Computed values

1. α-cristobalite SiO2(101) surface with 4.9 single silanol groups/nm², reaction O-BCl2* + N2H4 → O-BCl(NHNH2)* + HCl (co-reactant's ligand exchange; following O-H* + BCl3 → O-BCl2* + HCl; the grafted B is bonded to one O of the surface), 1.63 nm² cell: HSE06-D3(BJ)//r2SCAN+rVV10 (remark: r2SCAN+rVV10 missed its lab check on barriers; the saddle covers only part of the step) activation barrier (from the adsorbed state) 0.95 eV, transition-state energy (relative to the separated reactants) -0.81 eV, overall barrier (largest rise from any state to a later one, desorption included) 1.37 eV